Relaxed structures from a DFT study of these cases:
- RuO4 adsorbed on a full inhibitor layer of (dimethylamino)dimethyl(octyl)silane (bound by SiMe2(nOct)(NMe2) + H* → SiC10H23* + C2H7N; 2.8 per nm²) on amorphous SiO2 with 4.1 OH per nm²
- the reaction [C10H22Si]H* + RuO4 → [C10H22Si]ORuO2(OH)* at a full inhibitor layer of (dimethylamino)dimethyl(octyl)silane (bound by SiMe2(nOct)(NMe2) + H* → SiC10H23* + C2H7N; 2.8 per nm²) on amorphous SiO2 with 4.1 OH per nm²
- the reaction O-H* + RuO4 → O-RuO3(OH)* at a full inhibitor layer of (dimethylamino)dimethyl(octyl)silane (bound by SiMe2(nOct)(NMe2) + H* → SiC10H23* + C2H7N; 2.8 per nm²) on amorphous SiO2 with 4.1 OH per nm²
- RuO4 adsorbed on a full inhibitor layer of (dimethylamino)dimethyl(octyl)silane (bound by SiMe2(nOct)(NMe2) + H* → SiC10H23* + C2H7N; 2.8 per nm²), less one molecule per cell, on amorphous SiO2 with 4.1 OH per nm²
- the reaction [C10H22Si]H* + RuO4 → [C10H22Si]ORuO2(OH)* at a full inhibitor layer of (dimethylamino)dimethyl(octyl)silane (bound by SiMe2(nOct)(NMe2) + H* → SiC10H23* + C2H7N; 2.8 per nm²), less one molecule per cell, on amorphous SiO2 with 4.1 OH per nm²
- the reaction O-H* + RuO4 → O-RuO3(OH)* at a full inhibitor layer of (dimethylamino)dimethyl(octyl)silane (bound by SiMe2(nOct)(NMe2) + H* → SiC10H23* + C2H7N; 2.8 per nm²), less one molecule per cell, on amorphous SiO2 with 4.1 OH per nm²

They can include metastable forms and reference structures, such as a clean host or a free molecule. Learned potentials proposed many of the starting structures, and made any amorphous part.

A slab (C40H100O64RuSi33), relaxed in r2SCAN+rVV10 with the first 34 atoms held:
238
Lattice="12.0481 0 0 -0.1842 12.0409 0 0 0 35" pbc="T T F"
H 6.495 8.504 6
H 1.397 2.37 6.221
H 5.891 4.253 6.189
H 11.44 11.547 6.236
O 0.269 11.591 6.618
O 0.771 2.226 6.933
O 8.161 3.645 7.092
H 10.633 4.226 7.212
Si 6.606 3.958 7.436
Si 6.571 8.685 7.449
Si 0.771 0.764 7.654
O 7.192 10.182 7.743
H 2.94 4.14 7.884
Si 9.444 3.98 8.027
O 5.941 2.668 8.147
O 7.549 7.546 8.092
O 5.076 8.57 8.086
O 2.237 0.405 8.21
O 6.488 5.182 8.481
O 9.145 0.083 8.704
O 11.695 0.874 8.784
O 9.067 5.368 8.81
O 3.884 10.753 8.875
O 9.703 2.679 8.951
Si 7.654 6.183 8.968
Si 7.948 10.878 9.001
Si 3.326 0.06 9.346
Si 10.2 1.178 9.301
Si 4.285 9.267 9.312
O 8.806 9.659 9.647
O 2.968 8.441 9.835
O 6.863 11.426 10.101
O 5.329 9.28 10.562
O 2.308 11.819 10.685
Si 3.01 4.292 9.33
O 3.036 5.89 9.442
O 4.477 1.159 9.662
Si 5.368 2.514 9.673
O 4.373 3.735 9.993
O 1.789 3.613 10.159
O 7.303 6.438 10.528
Si 2.865 7.013 10.556
O 6.522 2.637 10.829
O 10.307 1.075 10.909
O 1.416 6.784 11.241
Si 9.202 9.462 11.209
O 10.701 9.966 11.451
O 11.715 3.224 11.566
O 4.144 7.019 11.569
Si 1.28 3.309 11.671
O 8.993 7.954 11.725
Si 7.099 11.459 11.709
O 9.036 3.142 11.828
Si 4.956 8.401 11.906
Si 10.443 2.313 11.958
Si 7.584 2.437 12.046
Si 7.645 7.082 11.965
Si 1.984 0.295 12.124
O 7.873 0.853 12.113
O 8.204 10.367 12.088
O 1.966 1.928 12.215
O 0.29 11.835 12.3
O 6.398 7.999 12.51
O 1.643 4.579 12.645
Si 1.134 6.131 12.698
Si 11.427 10.591 12.747
O 5.843 11.195 12.696
O 3.931 9.235 12.836
O 7.913 5.996 13.122
O 11.646 6.238 13.209
O 0.309 9.377 13.276
O 2.692 11.604 13.267
O 10.729 1.776 13.451
O 7.117 2.803 13.569
O 1.927 7.148 13.706
O 10.358 11.196 13.815
Si 3.323 10.264 13.929
Si 1.144 8.458 14.315
Si 5.929 11.213 14.343
Si 10.28 0.624 14.499
Si 8.253 6.242 14.702
O 6.189 0.696 14.829
Si 11.211 6.563 14.768
O 9.675 7.02 14.789
H 7.192 9.396 14.811
O 8.74 0.981 14.852
Si 7.35 1.807 14.85
O 2.281 9.452 14.885
O 7.16 10.355 14.93
O 4.515 10.691 14.909
H 4.235 6.133 15.018
O 0.06 7.826 15.333
H 2.208 3.801 15.395
O 7.127 7.216 15.351
H 0.902 2.61 15.512
H 5.255 4.779 15.518
O 8.48 4.868 15.495
O 11.523 5.277 15.648
H 7.813 4.22 15.766
O 11.131 0.676 15.861
C 4.773 5.698 15.867
H 10.564 9.546 16.01
C 1.492 3.336 16.078
O 7.162 2.636 16.234
H 4.366 8.796 16.432
H 1.363 10.927 16.532
H 4.028 5.413 16.614
Si 6.005 6.914 16.555
H 9.146 10.29 16.74
H 2.057 2.787 16.834
Si 0.371 4.599 16.853
C 10.215 10.105 16.877
H 2.032 6.412 17.045
C 5.206 8.51 17.063
H 5.922 9.335 17.061
H 4.261 1.947 17.213
Si 11.147 11.689 17.164
H 7.574 11.892 17.167
H 1.546 0.441 17.334
C 0.936 11.47 17.382
H 5.834 11.717 17.389
H 10.657 3.024 17.502
Si 6.676 2.031 17.742
H 8.789 7.289 17.664
C 6.909 0.18 17.77
H 7.355 5.267 17.777
C 1.361 5.91 17.754
H 10.327 9.459 17.753
H 4.72 3.533 17.855
C 4.881 2.457 17.954
C 11.166 3.853 17.998
C 6.936 6.245 18.026
H 0.692 6.691 18.137
H 4.832 8.406 18.086
H 10.418 4.615 18.234
H 3.421 10.448 18.157
H 9.636 0.872 18.481
H 2.74 4.433 18.524
C 8.074 7.162 18.487
H 8.704 3.071 18.62
C 10.618 0.445 18.691
H 7.692 8.168 18.705
H 1.097 9.742 18.685
C 1.367 10.806 18.694
H 6.228 6.078 18.848
H 3.76 6.729 18.842
H 6.888 11.867 18.79
H 11.59 3.489 18.935
C 2.167 5.291 18.898
H 3.128 12.015 18.866
H 4.54 2.155 18.95
C 2.863 10.953 18.955
H 11.25 1.243 19.083
C 7.718 2.867 19.051
H 10.684 7.544 19.176
H 7.288 3.849 19.273
O 1.699 2.003 19.361
H 9.104 5.586 19.52
H 0.817 11.243 19.539
H 10.306 11.737 19.478
H 1.477 4.885 19.648
C 3.131 6.241 19.596
C 8.815 6.626 19.706
H 5.389 10.082 19.82
H 4.648 4.798 20.089
H 2.568 7.044 20.086
C 10.054 7.431 20.069
H 8.213 1.072 20.165
C 3.329 10.445 20.315
H 5.042 11.734 20.285
C 7.897 2.1 20.366
H 9.762 8.449 20.363
H 3.108 9.374 20.414
C 4.817 10.688 20.535
C 4.021 5.535 20.61
H 8.132 6.593 20.564
H 9.86 2.891 20.701
H 5.437 7.159 20.725
H 0.556 7.977 20.716
H 11.237 5.81 20.838
H 6.938 2.023 20.896
Ru 1.797 1.985 21.042
H 2.755 10.942 21.11
C 10.876 6.791 21.179
C 8.938 2.74 21.278
H 3.399 4.961 21.309
C 4.906 6.482 21.409
H 7.311 9.795 21.446
O 3.395 1.716 21.505
O 0.801 0.769 21.647
O 1.266 3.475 21.627
H 8.604 3.741 21.579
H 6.579 5.155 21.644
C 0.014 7.646 21.611
H 7.126 11.527 21.632
C 5.316 10.415 21.948
H 1.424 6.079 22.022
H 10.226 6.594 22.039
H 4.271 7.123 22.032
H 11.69 8.56 22.092
C 6.83 10.564 22.064
H 9.593 0.909 22.184
C 5.919 5.757 22.284
H 5.023 9.406 22.263
C 9.253 1.902 22.509
C 0.983 6.933 22.549
H 7.229 7.447 22.491
H 4.827 11.11 22.642
H 11.202 2.748 22.804
H 1.812 7.61 22.786
H 5.397 5.042 22.933
H 8.336 1.733 23.088
C 6.758 6.697 23.138
H 8.514 5.438 23.282
C 10.314 2.522 23.408
C 7.343 10.477 23.494
H 8.43 10.567 23.537
H 11.644 5.667 23.648
H 9.955 3.487 23.788
C 0.34 6.443 23.841
H 6.097 7.254 23.81
C 7.828 5.973 23.944
H 7.067 9.527 23.956
H 0.955 3.272 24.138
H 6.92 11.277 24.107
H 11.105 0.686 24.193
H 11.886 7.262 24.365
H 1.432 1.607 24.498
H 1.084 6.021 24.519
H 8.42 6.665 24.546
C 10.695 1.627 24.581
H 7.382 5.237 24.618
C 1.015 2.523 24.929
H 9.784 1.361 25.13
C 11.697 2.251 25.549
H 1.723 2.89 25.674
H 11.283 3.187 25.942
H 11.819 1.587 26.41

A slab (C40H100O64RuSi33), relaxed in r2SCAN+rVV10 with the first 34 atoms held:
238
Lattice="12.0481 0 0 -0.1842 12.0409 0 0 0 35" pbc="T T F"
H 6.495 8.504 6
H 1.397 2.37 6.221
H 5.891 4.253 6.189
H 11.44 11.547 6.236
O 0.269 11.591 6.618
O 0.771 2.226 6.933
O 8.161 3.645 7.092
H 10.633 4.226 7.212
Si 6.606 3.958 7.436
Si 6.571 8.685 7.449
Si 0.771 0.764 7.654
O 7.192 10.182 7.743
H 2.94 4.14 7.884
Si 9.444 3.98 8.027
O 5.941 2.668 8.147
O 7.549 7.546 8.092
O 5.076 8.57 8.086
O 2.237 0.405 8.21
O 6.488 5.182 8.481
O 9.145 0.083 8.704
O 11.695 0.874 8.784
O 9.067 5.368 8.81
O 3.884 10.753 8.875
O 9.703 2.679 8.951
Si 7.654 6.183 8.968
Si 7.948 10.878 9.001
Si 3.326 0.06 9.346
Si 10.2 1.178 9.301
Si 4.285 9.267 9.312
O 8.806 9.659 9.647
O 2.968 8.441 9.835
O 6.863 11.426 10.101
O 5.329 9.28 10.562
O 2.308 11.819 10.685
Si 3.009 4.291 9.33
O 3.035 5.889 9.442
O 4.477 1.159 9.662
Si 5.367 2.514 9.673
O 4.372 3.735 9.993
O 1.788 3.612 10.158
O 7.303 6.439 10.528
Si 2.865 7.013 10.556
O 6.522 2.638 10.828
O 10.307 1.074 10.909
O 1.416 6.784 11.24
Si 9.202 9.462 11.209
O 10.701 9.965 11.451
O 11.715 3.223 11.567
O 4.145 7.019 11.567
Si 1.28 3.308 11.671
O 8.993 7.954 11.725
Si 7.099 11.458 11.709
O 9.036 3.142 11.831
Si 4.957 8.4 11.906
Si 10.442 2.312 11.96
Si 7.583 2.438 12.045
Si 7.645 7.082 11.965
Si 1.984 0.294 12.124
O 7.871 0.853 12.112
O 8.204 10.367 12.088
O 1.966 1.927 12.216
O 0.29 11.833 12.301
O 6.398 7.998 12.51
O 1.644 4.578 12.643
Si 1.134 6.13 12.697
Si 11.427 10.59 12.748
O 5.842 11.195 12.696
O 3.93 9.234 12.835
O 7.914 5.995 13.121
O 11.647 6.237 13.209
O 0.307 9.375 13.278
O 2.693 11.603 13.267
O 10.729 1.775 13.452
O 7.114 2.802 13.568
O 1.928 7.147 13.705
O 10.358 11.195 13.816
Si 3.323 10.262 13.929
Si 1.144 8.456 14.316
Si 5.929 11.211 14.344
Si 10.276 0.622 14.498
Si 8.254 6.239 14.701
O 6.185 0.695 14.829
O 8.736 0.978 14.845
Si 7.347 1.805 14.848
Si 11.213 6.559 14.768
O 9.676 7.017 14.789
H 7.192 9.396 14.81
O 2.281 9.451 14.884
O 7.16 10.355 14.931
O 4.514 10.689 14.909
H 4.245 6.117 15.022
O 0.061 7.822 15.333
H 2.219 3.808 15.38
O 7.128 7.212 15.351
H 0.914 2.614 15.482
H 5.263 4.766 15.535
O 8.482 4.864 15.492
O 11.524 5.273 15.647
H 7.815 4.216 15.764
O 11.12 0.675 15.866
C 4.78 5.688 15.875
H 10.555 9.545 15.991
C 1.502 3.334 16.056
O 7.163 2.634 16.233
H 4.371 8.791 16.42
H 1.362 10.946 16.506
H 4.033 5.408 16.622
Si 6.01 6.911 16.558
H 9.144 10.276 16.749
H 2.067 2.778 16.808
Si 0.377 4.586 16.845
C 10.216 10.094 16.868
H 2.03 6.405 17.052
C 5.203 8.503 17.061
H 5.918 9.328 17.073
H 7.584 11.889 17.149
H 4.272 1.934 17.229
Si 11.143 11.68 17.161
H 1.536 0.444 17.336
C 0.935 11.468 17.367
H 5.848 11.707 17.398
H 10.678 2.99 17.48
Si 6.69 2.023 17.743
H 8.783 7.324 17.675
H 10.344 9.44 17.737
C 6.928 0.172 17.766
H 7.378 5.277 17.768
C 1.362 5.893 17.757
H 4.732 3.521 17.868
C 4.895 2.446 17.967
C 11.175 3.824 17.981
C 6.946 6.247 18.027
H 0.689 6.666 18.15
H 4.814 8.394 18.078
H 3.436 10.463 18.123
H 10.418 4.576 18.215
H 9.63 0.835 18.505
H 2.747 4.412 18.51
C 8.073 7.173 18.498
H 8.739 3.02 18.612
H 1.123 9.717 18.633
C 10.62 0.42 18.7
H 7.678 8.17 18.737
C 1.378 10.784 18.665
H 6.24 6.062 18.847
H 3.766 6.704 18.847
H 6.924 11.859 18.782
H 11.597 3.462 18.92
C 2.174 5.266 18.893
C 2.871 10.946 18.93
H 3.123 12.014 18.859
H 4.56 2.144 18.966
C 7.744 2.859 19.041
H 11.248 1.223 19.087
H 7.344 3.859 19.23
H 10.686 7.568 19.192
O 1.709 1.986 19.336
H 9.128 5.591 19.494
H 0.821 11.195 19.52
H 10.328 11.706 19.484
H 1.486 4.851 19.641
C 3.137 6.211 19.597
C 8.826 6.623 19.704
H 5.403 10.077 19.781
H 4.65 4.761 20.082
H 2.574 7.01 20.093
C 10.057 7.433 20.082
H 8.164 1.081 20.216
C 3.341 10.421 20.281
H 5.048 11.72 20.272
C 7.888 2.127 20.38
H 9.757 8.442 20.396
H 3.127 9.347 20.363
C 4.828 10.669 20.505
C 4.026 5.498 20.607
H 8.146 6.563 20.563
H 9.897 2.793 20.706
H 5.449 7.115 20.731
H 0.564 7.968 20.729
H 11.244 5.802 20.823
H 6.926 2.109 20.909
Ru 1.804 1.951 21.017
H 2.764 10.901 21.084
C 10.884 6.778 21.18
C 8.954 2.76 21.268
H 3.402 4.921 21.303
C 4.916 6.435 21.411
H 7.316 9.743 21.403
O 3.401 1.681 21.482
H 8.692 3.805 21.475
O 0.81 0.726 21.609
O 1.266 3.433 21.617
H 6.584 5.099 21.634
C 0.023 7.627 21.62
H 7.145 11.475 21.601
C 5.327 10.376 21.913
H 1.428 6.05 22.013
H 10.237 6.566 22.038
H 4.285 7.075 22.04
C 6.843 10.512 22.027
H 11.701 8.535 22.114
H 5.028 9.365 22.216
H 9.4 0.959 22.35
C 5.926 5.698 22.279
C 0.994 6.901 22.549
H 7.242 7.383 22.499
C 9.179 2.011 22.574
H 4.844 11.065 22.617
H 11.22 2.623 22.796
H 1.826 7.573 22.788
H 5.401 4.98 22.922
C 6.77 6.628 23.14
H 8.252 2.008 23.163
H 8.518 5.358 23.263
C 10.312 2.59 23.41
C 7.358 10.412 23.456
H 8.447 10.473 23.496
H 11.652 5.635 23.643
H 10.084 3.632 23.667
C 0.354 6.403 23.84
H 6.113 7.18 23.82
C 7.841 5.892 23.934
H 7.059 9.469 23.918
H 1.006 3.154 24.094
H 6.958 11.223 24.07
H 10.861 0.775 24.419
H 11.908 7.22 24.374
H 1.099 5.968 24.509
H 8.441 6.576 24.537
H 1.28 1.471 24.561
H 7.396 5.154 24.605
C 10.578 1.802 24.686
C 0.988 2.458 24.934
H 9.643 1.724 25.253
C 11.658 2.404 25.583
H 1.749 2.784 25.644
H 11.356 3.415 25.88
H 11.717 1.819 26.506

A slab (C40H100O64RuSi33), relaxed in r2SCAN+rVV10 with the first 34 atoms held:
238
Lattice="12.0481 0 0 -0.1842 12.0409 0 0 0 35" pbc="T T F"
H 6.495 8.504 6
H 1.397 2.37 6.221
H 5.891 4.253 6.189
H 11.44 11.547 6.236
O 0.269 11.591 6.618
O 0.771 2.226 6.933
O 8.161 3.645 7.092
H 10.633 4.226 7.212
Si 6.606 3.958 7.436
Si 6.571 8.685 7.449
Si 0.771 0.764 7.654
O 7.192 10.182 7.743
H 2.94 4.14 7.884
Si 9.444 3.98 8.027
O 5.941 2.668 8.147
O 7.549 7.546 8.092
O 5.076 8.57 8.086
O 2.237 0.405 8.21
O 6.488 5.182 8.481
O 9.145 0.083 8.704
O 11.695 0.874 8.784
O 9.067 5.368 8.81
O 3.884 10.753 8.875
O 9.703 2.679 8.951
Si 7.654 6.183 8.968
Si 7.948 10.878 9.001
Si 3.326 0.06 9.346
Si 10.2 1.178 9.301
Si 4.285 9.267 9.312
O 8.806 9.659 9.647
O 2.968 8.441 9.835
O 6.863 11.426 10.101
O 5.329 9.28 10.562
O 2.308 11.819 10.685
Si 3.008 4.291 9.33
O 3.03 5.889 9.444
O 4.477 1.16 9.662
Si 5.367 2.514 9.672
O 4.372 3.735 9.993
O 1.788 3.61 10.159
O 7.306 6.438 10.529
Si 2.864 7.014 10.558
O 6.524 2.64 10.824
O 10.308 1.075 10.909
O 1.416 6.785 11.245
Si 9.204 9.463 11.208
O 10.703 9.966 11.451
O 11.717 3.222 11.572
O 4.145 7.018 11.567
Si 1.282 3.307 11.673
O 8.994 7.955 11.725
Si 7.1 11.46 11.708
O 9.038 3.142 11.83
Si 4.957 8.4 11.906
Si 10.444 2.311 11.962
Si 7.584 2.44 12.042
Si 7.647 7.083 11.966
Si 1.986 0.294 12.125
O 7.87 0.855 12.11
O 8.206 10.369 12.087
O 1.968 1.926 12.217
O 0.293 11.832 12.305
O 6.399 7.999 12.509
O 1.648 4.578 12.644
Si 1.138 6.129 12.703
O 5.843 11.192 12.695
O 3.931 9.233 12.836
Si 11.428 10.589 12.75
O 7.917 6 13.125
O 11.652 6.23 13.223
O 0.307 9.374 13.281
O 2.698 11.603 13.265
O 10.728 1.772 13.454
O 7.112 2.808 13.563
O 1.931 7.148 13.709
O 10.357 11.194 13.817
Si 3.326 10.262 13.929
Si 1.147 8.457 14.319
Si 5.929 11.216 14.342
Si 10.269 0.62 14.5
Si 8.257 6.246 14.705
O 6.177 0.703 14.82
O 8.727 0.979 14.839
Si 7.342 1.81 14.842
Si 11.218 6.561 14.78
O 9.681 7.021 14.794
H 7.197 9.406 14.816
O 2.283 9.453 14.885
O 7.163 10.366 14.932
O 4.518 10.686 14.91
H 4.236 6.152 15.025
O 0.068 7.824 15.341
H 2.219 3.803 15.378
O 7.133 7.222 15.354
H 0.9 2.623 15.467
H 5.263 4.796 15.505
O 8.482 4.871 15.497
O 11.525 5.281 15.67
H 7.816 4.219 15.761
O 11.1 0.67 15.875
C 4.778 5.709 15.866
C 1.497 3.33 16.05
H 10.533 9.542 15.976
O 7.16 2.64 16.226
H 4.392 8.815 16.444
H 1.358 10.981 16.476
H 4.038 5.411 16.613
Si 6.015 6.919 16.561
H 2.055 2.757 16.794
H 9.136 10.26 16.77
Si 0.387 4.585 16.855
C 10.211 10.079 16.866
H 2.064 6.383 17.059
C 5.221 8.514 17.082
H 5.944 9.333 17.098
H 4.263 2.024 17.236
Si 11.133 11.666 17.161
H 7.535 11.868 17.174
H 1.512 0.456 17.346
C 0.928 11.474 17.353
H 5.784 11.739 17.354
H 10.701 2.981 17.499
H 8.827 7.225 17.635
Si 6.683 2.034 17.736
H 10.355 9.414 17.724
C 6.864 0.179 17.753
H 7.345 5.25 17.766
C 1.393 5.878 17.766
H 4.774 3.588 17.893
C 4.905 2.507 17.978
C 11.193 3.819 17.998
C 6.95 6.236 18.022
H 4.834 8.4 18.099
H 3.456 10.513 18.082
H 10.43 4.564 18.235
H 0.735 6.66 18.165
H 9.591 0.732 18.546
H 2.756 4.37 18.508
C 8.114 7.129 18.463
H 8.783 2.912 18.601
H 1.159 9.693 18.569
C 1.389 10.765 18.631
C 10.612 0.384 18.712
H 7.762 8.149 18.67
H 6.805 11.873 18.78
H 11.623 3.461 18.935
C 2.199 5.232 18.896
H 6.252 6.083 18.855
H 3.821 6.642 18.858
C 2.877 10.953 18.903
H 3.104 12.028 18.874
H 4.564 2.202 18.973
C 7.778 2.823 19.028
H 11.2 1.229 19.072
H 10.757 7.397 19.116
H 7.444 3.851 19.193
O 1.731 1.968 19.35
H 9.096 5.537 19.52
H 0.824 11.138 19.496
H 10.391 11.674 19.507
H 1.507 4.827 19.645
C 3.182 6.155 19.605
C 8.849 6.593 19.685
H 5.429 10.249 19.754
C 10.124 7.355 20.012
H 4.683 4.689 20.082
H 2.635 6.962 20.106
C 3.346 10.386 20.237
H 8.092 1.055 20.261
H 9.88 8.397 20.258
H 3.196 9.298 20.254
H 7.661 10.494 20.293
C 7.875 2.121 20.387
H 4.955 11.793 20.439
C 4.806 10.708 20.53
C 4.057 5.42 20.612
H 8.177 6.606 20.553
H 9.913 2.701 20.693
H 0.62 7.874 20.664
H 5.487 7.026 20.774
H 6.912 2.175 20.912
H 11.255 5.729 20.852
Ru 1.744 1.921 21.033
H 2.717 10.784 21.045
C 10.917 6.732 21.153
C 8.971 2.73 21.257
H 3.423 4.837 21.293
H 7.677 9.019 21.252
C 7.757 10.109 21.311
H 8.758 3.793 21.427
C 4.943 6.34 21.44
O 0.68 0.731 21.571
O 3.306 1.594 21.574
O 1.23 3.417 21.616
C 0.071 7.574 21.566
H 6.614 5.008 21.66
H 8.765 10.35 21.655
C 5.272 10.261 21.909
H 1.46 5.998 22.015
H 10.253 6.581 22.012
H 11.763 8.505 22.025
H 5.19 9.17 21.985
H 4.308 6.974 22.071
C 6.7 10.684 22.248
H 6.763 11.778 22.24
C 5.941 5.587 22.308
H 9.35 0.955 22.405
C 1.029 6.868 22.523
C 9.168 2.022 22.59
H 7.254 7.265 22.601
H 1.865 7.539 22.748
H 4.59 10.674 22.662
H 11.227 2.583 22.782
H 5.408 4.851 22.923
H 8.243 2.078 23.178
C 6.769 6.494 23.211
H 8.515 5.224 23.32
H 6.927 10.372 23.273
C 10.323 2.591 23.403
H 10.126 3.646 23.632
H 11.665 5.649 23.642
C 0.377 6.413 23.823
H 6.1 7.029 23.895
C 7.825 5.732 23.998
H 1.017 3.164 24.085
H -0.108 7.249 24.334
H 10.846 0.795 24.457
H 1.113 5.984 24.506
H 1.277 1.483 24.567
H 7.369 4.968 24.634
H 8.413 6.393 24.638
C 10.577 1.831 24.698
C 0.993 2.475 24.931
H 9.642 1.782 25.267
C 11.663 2.441 25.583
H 1.758 2.801 25.638
H 11.369 3.458 25.864
H 11.72 1.87 26.515

A slab (C40H100O60Si33), relaxed in r2SCAN+rVV10 with the first 34 atoms held:
233
Lattice="12.0481 0 0 -0.1842 12.0409 0 0 0 37.5" pbc="T T F"
H 6.495 8.504 6
H 1.397 2.37 6.221
H 5.891 4.253 6.189
H 11.44 11.547 6.236
O 0.269 11.591 6.618
O 0.771 2.226 6.933
O 8.161 3.645 7.092
H 10.633 4.226 7.212
Si 6.606 3.958 7.436
Si 6.571 8.685 7.449
Si 0.771 0.764 7.654
O 7.192 10.182 7.743
H 2.94 4.14 7.884
Si 9.444 3.98 8.027
O 5.941 2.668 8.148
O 7.549 7.546 8.092
O 5.076 8.57 8.086
O 2.237 0.405 8.21
O 6.488 5.182 8.481
O 9.145 0.083 8.704
O 11.695 0.874 8.784
O 9.067 5.368 8.81
O 3.884 10.753 8.875
O 9.703 2.679 8.951
Si 7.654 6.183 8.968
Si 7.948 10.878 9.001
Si 3.326 0.06 9.347
Si 10.2 1.178 9.301
Si 4.285 9.267 9.312
O 8.806 9.659 9.647
O 2.968 8.441 9.835
O 6.863 11.426 10.101
O 5.329 9.28 10.562
O 2.308 11.819 10.685
Si 3.005 4.289 9.329
O 3.008 5.886 9.456
O 4.475 1.162 9.663
Si 5.365 2.517 9.672
O 4.373 3.74 9.99
O 1.788 3.588 10.146
O 7.306 6.437 10.529
Si 2.852 7.017 10.564
O 6.523 2.641 10.823
O 10.314 1.08 10.909
Si 9.206 9.464 11.208
O 1.404 6.797 11.261
O 10.705 9.964 11.457
O 11.719 3.236 11.569
O 4.139 7.02 11.568
Si 1.286 3.304 11.664
O 8.996 7.956 11.722
Si 7.101 11.46 11.709
O 9.037 3.146 11.828
Si 4.956 8.399 11.905
Si 10.447 2.322 11.956
Si 7.585 2.44 12.039
Si 7.649 7.084 11.964
Si 1.988 0.289 12.127
O 7.876 0.856 12.103
O 8.208 10.369 12.087
O 1.96 1.921 12.217
O 0.302 11.813 12.314
O 6.397 7.995 12.507
O 1.678 4.577 12.621
Si 1.152 6.121 12.717
O 5.849 11.195 12.701
O 3.933 9.235 12.837
Si 11.425 10.581 12.762
O 7.929 6.006 13.124
O 11.681 6.172 13.284
O 0.277 9.353 13.312
O 2.706 11.607 13.268
O 10.738 1.786 13.448
O 7.108 2.802 13.559
O 1.946 7.15 13.713
O 10.357 11.207 13.819
Si 3.329 10.263 13.932
Si 1.151 8.448 14.335
Si 5.936 11.209 14.349
Si 10.281 0.637 14.496
Si 8.27 6.254 14.703
O 6.19 0.693 14.837
O 8.738 0.986 14.832
Si 7.347 1.808 14.84
Si 11.233 6.533 14.832
O 9.702 7.014 14.804
H 7.196 9.392 14.826
O 2.279 9.462 14.887
O 7.167 10.353 14.936
O 4.521 10.685 14.913
H 4.286 6.095 15.067
H 2.266 4.006 15.155
H 1.049 2.725 15.269
O 7.149 7.241 15.346
O 0.101 7.791 15.373
O 8.478 4.874 15.491
H 5.331 4.764 15.576
H 7.809 4.223 15.747
C 1.632 3.448 15.848
O 11.487 5.279 15.778
O 11.119 0.705 15.867
C 4.838 5.68 15.916
H 10.655 9.586 15.888
O 7.169 2.642 16.22
H 4.38 8.787 16.399
H 1.46 11.237 16.448
H 2.29 2.882 16.513
Si 6.049 6.937 16.571
H 4.104 5.395 16.673
H 9.245 10.232 16.717
Si 0.49 4.548 16.821
C 10.327 10.084 16.797
H 2.101 6.398 17.135
C 5.2 8.511 17.06
H 5.899 9.349 17.095
Si 11.181 11.697 17.145
H 7.685 11.921 17.155
H 4.333 1.842 17.264
H 10.854 2.875 17.432
C 0.981 11.594 17.366
H 5.962 11.695 17.45
H 1.5 0.594 17.49
H 8.773 7.534 17.62
H 10.502 9.399 17.631
Si 6.742 2.032 17.744
C 7.036 0.19 17.787
H 4.749 3.473 17.817
H 7.503 5.375 17.75
C 1.437 5.832 17.8
C 4.939 2.409 17.975
C 11.504 3.552 17.988
C 7.033 6.321 18.029
H 3.538 10.658 18.023
H 4.785 8.386 18.065
H 0.737 6.566 18.22
H 1.281 9.699 18.372
H 9.69 0.899 18.476
H 8.781 3.1 18.482
H 2.804 4.312 18.527
C 8.133 7.289 18.477
H 10.881 4.208 18.601
C 1.458 10.765 18.564
C 10.592 0.331 18.707
H 0.076 2.954 18.659
H 7.695 8.242 18.805
H 7.067 11.901 18.806
C 2.248 5.172 18.922
H 6.357 6.099 18.865
H 3.862 6.585 18.857
C 2.933 10.995 18.874
H 3.287 0.035 18.953
H 4.608 2.154 18.985
C 7.815 2.935 18.976
H 7.401 3.936 19.129
H 10.799 7.767 19.072
H 11.255 0.981 19.279
H 9.374 5.735 19.274
H 10.111 11.54 19.353
H 0.867 11.015 19.455
C 3.234 6.102 19.614
C 9.001 6.717 19.591
H 1.565 4.756 19.674
H 5.51 10.111 19.66
C 10.181 7.601 19.964
H 4.758 4.663 20.082
H 2.687 6.912 20.111
H 3.27 9.253 20.116
H 8.311 1.237 20.25
C 3.43 10.338 20.158
H 5.084 11.703 20.244
C 8.062 2.298 20.349
H 9.819 8.592 20.271
H 10.08 2.98 20.392
C 4.905 10.632 20.412
H 8.382 6.531 20.478
H 0.74 8.138 20.501
C 4.128 5.386 20.617
H 11.423 6.029 20.75
H 5.498 7.047 20.738
H 7.151 2.345 20.96
H 2.831 10.702 21.003
C 9.213 3 21.062
C 11.052 7.015 21.067
H 8.966 4.061 21.193
H 3.513 4.794 21.308
H 7.437 9.782 21.292
C 5.013 6.332 21.418
C 0.188 7.907 21.42
H 6.737 5.057 21.546
H 7.166 11.491 21.571
H 11.864 8.87 21.796
C 5.409 10.275 21.804
C 6.913 10.492 21.946
H 10.433 6.836 21.954
H 5.167 9.231 22.037
H 1.524 6.348 22.059
H 4.383 6.934 22.085
H 11.652 3.06 22.165
C 6.082 5.615 22.23
H 9.824 1.329 22.27
C 9.629 2.402 22.397
C 1.145 7.303 22.444
H 7.347 7.338 22.433
H 2.017 7.958 22.545
H 4.88 10.885 22.548
C 10.879 3.084 22.943
H 5.611 4.863 22.876
H 8.811 2.483 23.124
H 1.453 4.075 23.07
H 10.664 4.147 23.117
H 8.721 5.356 23.128
C 6.923 6.559 23.078
C 7.415 10.35 23.376
H 8.498 10.472 23.436
H 2.085 2.505 23.565
C 8.042 5.851 23.827
H 11.743 6.365 23.769
C 0.517 7.081 23.815
H 6.269 7.079 23.787
H 7.165 9.37 23.788
C 1.711 3.463 23.936
H 11.763 1.444 24.012
H 6.959 11.104 24.023
C 11.421 2.465 24.224
H 0.12 8.017 24.218
H 8.632 6.546 24.429
H 2.531 3.963 24.456
H 7.645 5.082 24.495
H 1.248 6.693 24.527
C 0.512 3.263 24.857
H 10.606 2.371 24.95
H 0.129 4.241 25.168
H 0.837 2.757 25.771
